* Nd5Cu5O13 in P2/m: DFT (r2SCAN) Nd 5d PDOS at EF (states/eV/Nd atom) 0.007, Cu 3d PDOS at EF (states/eV/Cu atom) 0.25, O 2p PDOS at EF (states/eV/O atom) 0.10
* Er2Pt in Pnma: DFT (r2SCAN) σ_abs/V for a small spherical nanoparticle in water at λ = 400–700 nm 21 μm²/μm³, σ_abs/V for a small spherical nanoparticle in water at λ = 700–1350 nm 7.7 μm²/μm³
* Cu₆Sr₂P₅ in I4/mmm: DFT (r2SCAN) (remark: metallic, and in good metals electrons carry most of the heat) electronic heat conductivity λe at 300 K by the Wiedemann–Franz–Lorenz law 20 W/(m K), K/G 1.76, longitudinal acoustic velocity 5.51 km s⁻¹, transverse sound velocity 3.13 km s⁻¹, average acoustic velocity 3.48 km s⁻¹, Debye temperature (ΘD) 413 K, minimum lattice contribution to the thermal conductivity 1.0 W/(m K)
* HfCoIn5 in P4/mmm: DFT (r2SCAN) size of the Co NMR quadrupolar coupling CQ 9.54 MHz, maximum cobalt nuclear quadrupole resonance (NQR) frequency 2.04 MHz